r2SCAN+rVV10 run on cristobalite-like GeSe₂ in I-42d, tetragonal, K substitutional on Ge (remark: this charge state isn't settled) finished: distance from the K atom to its nearest neighbour, Se (charge 0) = 2.93 Å, displacement of the K atom from the lattice site (charge 0) = 2.77 Å, distance from the K atom to its nearest neighbour, Se (charge -1) = 2.89 Å, displacement of the K atom from the lattice site (charge -1) = 2.91 Å, distance from the K atom to its nearest neighbour, Se (charge -3) = 2.97 Å, displacement of the K atom from the lattice site (charge -3) = 0.12 Å